hydroxylated α-cristobalite SiO2(101) surface with a single-silanol density of 4.9 OH/nm², etch step (*CH2)(*O)2SiF + H(g) → (*O)2SiF• + *CH3 (H• breaking the Si-C back bond, from the C side; CH2 in place of one of the site's O neighbours), in-plane supercell area: 1.63 nm2 / transition-state theory on ωB97M-V//r2SCAN+rVV10 (remark: r2SCAN+rVV10 missed its lab check on barriers; semilocal DFT tends to lower or remove radicals' barriers) / log10 of the pseudo-first-order rate constant in s⁻¹ per free site, from the gas at 1 Torr and 25 °C -21.4 / log10 of the pseudo-first-order rate constant in s⁻¹ per free site, from the gas at 1 Torr and 250 °C -10.1 / log10 of the pseudo-first-order rate constant in s⁻¹ per free site, from the gas at 1 Torr and 600 °C -4.0
H-covered Si(001)-2×1, strained by −1.5% in its plane, reaction Si2H6(g) + H* → SiH3* + SiH4(g) (exchange with a surface group; the molecule's Si atom gives one of its own H atoms to the leaving group, and takes the surface's) at a surface Si atom, 2.29 nm² cell / transition-state theory on ωB97M-V//r2SCAN+rVV10 (remark: not checked against measurements) / lg(r/s⁻¹) per free surface site, gas → TS, 1 Torr, 400 °C -8.7 / lg(r/s⁻¹) per free surface site, gas → TS, 1 Torr, 600 °C -6.0 / lg(r/s⁻¹) per free surface site, gas → TS, 1 Torr, 800 °C -4.4 / lg(r/s⁻¹) per free surface site, gas → TS, 1 Torr, 1000 °C -3.2 / log10[k(400 °C)/s⁻¹], starting from the adsorbed state -1.3 / log10[k(600 °C)/s⁻¹], starting from the adsorbed state 1.9
Si(001)-(2×1):H surface with SB steps of the rebonded type, bare only at the reaction site, reaction SiHCl3(g) → SiHCl2* + Cl* (dissociative adsorption) at two neighbouring rebonded atoms at a step's foot (bare Ge and bare Ge), 4.73 nm² simulation cell / transition-state theory on HSE06-D3(BJ)//r2SCAN+rVV10 (remark: r2SCAN+rVV10 missed its lab check on barriers) / lg(r/s⁻¹) per free surface site, gas → TS, 1 Torr, 400 °C 3.4 / lg(r/s⁻¹) per free surface site, gas → TS, 1 Torr, 600 °C 3.0 / lg(r/s⁻¹) per free surface site, gas → TS, 1 Torr, 800 °C 2.8 / lg(r/s⁻¹) per free surface site, gas → TS, 1 Torr, 1000 °C 2.7 / log10[k(400 °C)/s⁻¹], starting from the adsorbed state 10.4 / log10[k(600 °C)/s⁻¹], starting from the adsorbed state 10.8
germanium (100) surface in the 2×1 reconstruction with one hydrogen atom at each end of every dimer, etch step (*Ge)2(*GeH)GeH + H2O(g) → (*Ge)2GeH(OH) + *GeH2 (H2O breaking the Ge-Ge dimer bond), lateral cell size: 1.28 nm² / transition-state theory on RPBE//r2SCAN+rVV10 (remark: r2SCAN+rVV10 missed its lab check on barriers) / common logarithm of the rate in s⁻¹ per empty site for crossing the barrier from the gas at 1 Torr and 25 °C -20.1 / common logarithm of the rate in s⁻¹ per empty site for crossing the barrier from the gas at 1 Torr and 250 °C -10.1 / common logarithm of the rate in s⁻¹ per empty site for crossing the barrier from the gas at 1 Torr and 600 °C -4.6
4H-SiC(000-1) with bilayer-height steps and H termination away from the reaction site, reaction H(g) + Cl* → HCl(g) (abstraction by a radical) at a surface Si atom at a step's edge, neighbouring Si capped by H, 2.62 nm² simulation cell / transition-state theory on ωB97M-V//r2SCAN+rVV10 with a CCSD(T) cluster correction (remark: r2SCAN+rVV10 missed its lab check on barriers) / lg(r/s⁻¹) per free surface site, gas → TS, 1 Torr, 1100 °C 2.6 / lg(r/s⁻¹) per free surface site, gas → TS, 1 Torr, 1350 °C 3.1 / lg(r/s⁻¹) per free surface site, gas → TS, 1 Torr, 1600 °C 3.4
amorphous HfO2 with 6.7 F/nm², ligand transfer F* + AlH(CH3)2 → H* + AlF(CH3)2, which hands H to a top Hf atom (originally bonded to 5 F and 1 O), in-plane supercell area: 1.19 nm2 / transition-state theory on RPBE//r2SCAN+rVV10 (remark: r2SCAN+rVV10 missed its lab check on barriers; a higher saddle may lie on the way; a lower path may exist; one patch of a glass that a learned potential made; the barrier may be largely the molecule's release from another site; the products lie above the transition state; the surface is metastable, as it has a lower form) / log10 of the pseudo-first-order rate constant in s⁻¹ per free site, from the gas at 1 Torr and 350 °C -7.8 / log10 of the kinetic constant in s⁻¹ for the adsorbed molecule passing over the barrier at 150 °C -8.4 / log10 of the kinetic constant in s⁻¹ for the adsorbed molecule passing over the barrier at 250 °C -4.5 / log10 of the kinetic constant in s⁻¹ for the adsorbed molecule passing over the barrier at 350 °C -1.8
OH-terminated β-Ga2O3(010) with 5.8 terminal OH/nm² plus 5.8 bridging OH/nm², reaction O-H* + SnBr4 → O-SnBr3* + HBr (first ligand exchange), 1.37 nm² simulation cell / transition-state theory on rev-vdW-DF2//r2SCAN+rVV10 (remark: r2SCAN+rVV10 missed its lab check on barriers; a higher saddle may lie on the way; a lower path may exist; the products lie above the transition state) / lg(r/s⁻¹) per free surface site, gas → TS, 1 Torr, 200 °C -0.9 / lg(r/s⁻¹) per free surface site, gas → TS, 1 Torr, 300 °C -0.8 / lg(r/s⁻¹) per free surface site, gas → TS, 1 Torr, 400 °C -0.7 / log10[k(100 °C)/s⁻¹], starting from the adsorbed state -4.0 / log10[k(200 °C)/s⁻¹], starting from the adsorbed state -0.4 / log10[k(300 °C)/s⁻¹], starting from the adsorbed state 1.9
bare GaAs(110) surface, reaction PH3(g) → PH2* + H* (dissociative adsorption; PH2 goes to the Ga atom and H to the As atom) at two bonded surface atoms (bare Ga and bare As), 1.35 nm² simulation cell / transition-state theory on ωB97M-V//r2SCAN+rVV10 (remark: r2SCAN+rVV10 missed its lab check on barriers) / lg(r/s⁻¹) per free surface site, gas → TS, 1 Torr, 400 °C -4.4 / lg(r/s⁻¹) per free surface site, gas → TS, 1 Torr, 550 °C -3.1 / lg(r/s⁻¹) per free surface site, gas → TS, 1 Torr, 700 °C -2.1 / log10[k(400 °C)/s⁻¹], starting from the adsorbed state 0.5 / log10[k(550 °C)/s⁻¹], starting from the adsorbed state 2.7 / log10[k(700 °C)/s⁻¹], starting from the adsorbed state 4.2
(0001)-oriented β-Si3N4 with a mixed surface termination of F (6.0 per nm²) and NH (6.0 per nm²), ligand transfer F* + Al(CH3)3 → CH3* + AlF(CH3)2, which hands CH3 to a top Si atom (originally bonded to 3 N and 1 F), in-plane supercell area: 1.50 nm2 / transition-state theory on RPBE//r2SCAN+rVV10 (remark: r2SCAN+rVV10 missed its lab check on barriers; a higher saddle may lie on the way) / log10 of the pseudo-first-order rate constant in s⁻¹ per free site, from the gas at 1 Torr and 150 °C -26.6 / log10 of the pseudo-first-order rate constant in s⁻¹ per free site, from the gas at 1 Torr and 250 °C -21.8 / log10 of the pseudo-first-order rate constant in s⁻¹ per free site, from the gas at 1 Torr and 350 °C -18.6
clean surface of amorphous InGaZnO4, etch step *In + *OH + HF(g) → *In-F + H2O(g) (HF turning OH into H2O, with its F going to In; once the site has reacted with 1 HF), in-plane supercell area: 1.16 nm2 / transition-state theory on r2SCAN+rVV10 (remark: not checked against measurements; one patch of a glass that a learned potential made; the products lie above the transition state) / log10 of the pseudo-first-order rate constant in s⁻¹ per free site, from the gas at 1 Torr and 250 °C 4.8 / log10 of the pseudo-first-order rate constant in s⁻¹ per free site, from the gas at 1 Torr and 600 °C 3.8 / log10 of the kinetic constant in s⁻¹ for the adsorbed molecule passing over the barrier at 25 °C 8.8 / log10 of the kinetic constant in s⁻¹ for the adsorbed molecule passing over the barrier at 250 °C 10.1 / log10 of the kinetic constant in s⁻¹ for the adsorbed molecule passing over the barrier at 600 °C 10.7